r2SCAN+rVV10 gives a full inhibitor layer of methanesulfonic acid (bound by MeSO3H → CH3SO3* + ½ H2) on clean Cu(111) (1.48 nm² supercell, coverage of 5.4 molecules/nm²) a work function of 4.06 eV.
rev-vdW-DF2 predicts that adsorbed Al(CH3) on the (0001) surface of cobalt (in-plane cell area 0.85 nm²) (remark: the surface itself rearranges; at best metastable in rev-vdW-DF2; a forced packing, past saturation) has a work function (12.9 per nm²) of 3.89 eV and a mean Bader charge per adsorbate (12.9 per nm²) of 0.81 e.
r2SCAN+rVV10 gives the Mo(100) surface carrying 7.6 adsorbed chlorine atoms per nm², with no termination before adsorption (surface area of 0.79 nm² per cell) (remark: r2SCAN+rVV10's magnetism here may be an artefact; this method missed its lab check on level shifts) a work function of 5.27 eV and a change in work function from the unmodified surface of 1.12 eV.
rev-vdW-DF2 predicts that an adsorbed layer of CH3C on Si-terminated CoSi2(111) (in-plane cell area 1.12 nm²) has a work function (0.9 per nm²) of 4.61 eV and a mean Bader charge per adsorbate (0.9 per nm²) of -0.77 e.
rev-vdW-DF2 gives adsorbed CH3C on the (111) surface of iridium (in-plane cell area 1.03 nm²) a work function (7.8 per nm²) of 3.57 eV, a mean Bader charge per adsorbate (7.8 per nm²) of -0.27 e, a work function (9.7 per nm²) of 3.25 eV and a mean Bader charge per adsorbate (9.7 per nm²) of -0.28 e.
rev-vdW-DF2 gives an adsorbed layer of CH3 on Si-terminated Mo5Si3(110) (in-plane cell area 1.01 nm²) (remark: the surface itself rearranges; a forced packing, past saturation) a work function (14.9 per nm²) of 3.44 eV and a mean Bader charge per adsorbate (14.9 per nm²) of -0.61 e.
RPBE//r2SCAN+rVV10 predicts that initially bare Al(110), after adsorbing 4.4 O per nm² (0.90 nm² cell) (remark: a rebuilt layer, which a real surface needn't reach; r2SCAN+rVV10 missed its lab check on level shifts) has a work function of 4.03 eV and a change in work function from the unmodified surface of 0.00 eV.
rev-vdW-DF2 predicts that an adlayer of CH on the Si termination of C54-structured TiSi2(111) (in-plane cell area 1.36 nm²) (remark: the surface itself rearranges; at best metastable in rev-vdW-DF2) has a work function (12.5 per nm²) of 3.90 eV and a mean Bader charge per adsorbate (12.5 per nm²) of -1.66 e.
rev-vdW-DF2 gives surface-bound Al(CH3) on the mixed Al/Rh-terminated (110) plane of RhAl (in-plane cell area 1.01 nm²) a work function (8.9 per nm²) of 3.90 eV and a mean Bader charge per adsorbate (8.9 per nm²) of 0.93 e.
r2SCAN gives a free-standing 0.69 nm thick (100) film of NbAs (I41md) (4 atomic layers) (remark: this method missed its lab check on elements' work functions) a work function of 4.66 eV.
r2SCAN+rVV10 gives Cu grown pseudomorphically on Fe(110) (2 ML thick) a work function of 4.67 eV, a shortest distance from the first layer to substrate Fe of 2.49 Å, a Bader charge per atom of the first layer of -0.08 e, a magnitude of the top layer's Hirshfeld spin moment per atom of 0.00 μB and a top layer's d-band centre relative to the Fermi level of -2.55 eV.
rev-vdW-DF2 gives layer of H adatoms on the (100) surface of CoSi with mixed Co-Si termination (in-plane cell area 1.17 nm²) (remark: lies above a mixture of thinner and denser layers in rev-vdW-DF2) a work function (2.6 per nm²) of 4.93 eV, a mean Bader charge per adsorbate (2.6 per nm²) of -0.43 e, a work function (5.1 per nm²) of 5.00 eV and a mean Bader charge per adsorbate (5.1 per nm²) of -0.37 e.
r2SCAN predicts that a substrate-free layer, 0.7 nm thick, parallel to the (110) plane of cubic Nb (Im-3m) (3 ML thick) (remark: this method missed its lab check on elements' work functions) has a work function of 4.63 eV.
r2SCAN+rVV10 gives one Zr atom on free-standing graphene with a six-atom hole (one ring) whose 6 rim atoms are replaced by N (where it lands, in a periodic sheet of 66 atoms) a work function (on the atom's side) of 4.14 eV.
rev-vdW-DF2 gives the Si-terminated ZrSi2(021) surface with an adsorbed CN layer (lattice constants c < a < b) (in-plane cell area 0.92 nm²) (remark: the surface itself rearranges; at best metastable in rev-vdW-DF2; lies above a mixture of thinner and denser layers in rev-vdW-DF2; may be far too high, as forms that rebuild the surface were set aside) a work function (10.9 per nm²) of 6.82 eV, a mean Bader charge per adsorbate (10.9 per nm²) of -1.56 e, a work function (14.2 per nm²) of 6.28 eV and a mean Bader charge per adsorbate (14.2 per nm²) of -1.84 e.
r2SCAN+rVV10 predicts that a full inhibitor layer of butylamine (bound by BuNH2 → C4H10N* + ½ H2) on clean W(110) (1.48 nm² supercell, coverage of 6.1 molecules/nm²) (remark: this form may be reached only by further steps) has a work function of 2.66 eV.